DFT results

- ordered Mg0.5Zn0.5O (11-20) surface [P-6m2], film 5.2 angstroms in thickness: DFT (r2SCAN) mean distance to the nearest neighbour 1.962 Å, distance between the film's outermost nuclei 3.582 Å, shortest distance between two atoms 1.949 Å
- GaIn2As3 (100) surface [Imm2], film 6.3 angstroms in thickness: DFT-PBEsol mean distance to the nearest neighbour 2.523 Å, distance between the film's outermost nuclei 4.763 Å, shortest distance between two atoms 2.438 Å
- Hf3Ge2 [P4/mbm], (100) surface, 7.1 Å film: DFT-PBEsol mean distance to the nearest neighbour 2.688 Å, distance between the film's outermost nuclei 5.660 Å, shortest distance between two atoms 2.611 Å
- ordered W0.5Mo0.5Si2 (110) surface [Cmme], film 7.8 angstroms in thickness: DFT-PBEsol mean distance to the nearest neighbour 2.463 Å, distance between the film's outermost nuclei 7.289 Å, shortest distance between two atoms 2.359 Å
- AgCa, (001) slab, thickness ≈ 14 Å, Au substituted for the outermost Ag: DFT-PBEsol mean distance to the nearest neighbour 2.936 Å, height between the outermost atoms 11.44 Å, distance from a replaced site to the nearest atom of the rest of the film 2.796 Å
- NbHfO4 (101) surface [P4/mmm], film 8.7 angstroms in thickness: DFT-PBE mean distance to the nearest neighbour 2.134 Å, distance between the film's outermost nuclei 7.349 Å, shortest distance between two atoms 2.067 Å
- delta-GaSe [P63mc], sheet, 2 layers: r2SCAN+D3(BJ) mean distance to the nearest neighbour 2.446 Å, height between the outermost atoms 12.80 Å, mean spacing of the layers 8.053 Å
- HfO2 (100) surface [P42/nmc], film 5.4 angstroms in thickness: DFT-PBE (remark: doubtful) mean distance to the nearest neighbour 2.084 Å, shortest distance between two atoms 2.055 Å
- BiSn (001) surface [Cmce], film 6.5 angstroms in thickness: DFT-PBEsol mean distance to the nearest neighbour 3.022 Å, distance between the film's outermost nuclei 4.387 Å, shortest distance between two atoms 2.978 Å
- B2 CoFe (110) surface, film 4.0 angstroms in thickness: DFT-PBE mean distance to the nearest neighbour 2.373 Å, distance between the film's outermost nuclei 2.024 Å, shortest distance between two atoms 2.373 Å
- AlGaInP3 (11-20) surface [P3m1], film 6.0 angstroms in thickness: DFT-PBE mean distance to the nearest neighbour 2.390 Å, distance between the film's outermost nuclei 4.704 Å, shortest distance between two atoms 2.337 Å
- MgCdZnO3 [P21/m], (100) surface, 11.0 Å film: DFT (r2SCAN) mean distance to the nearest neighbour 2.087 Å, distance between the film's outermost nuclei 10.03 Å, shortest distance between two atoms 1.910 Å
- PbSi5C6 (10-10) surface [P31m], film 14.4 angstroms in thickness: DFT-PBE mean distance to the nearest neighbour 1.886 Å, distance between the film's outermost nuclei 13.42 Å, shortest distance between two atoms 1.766 Å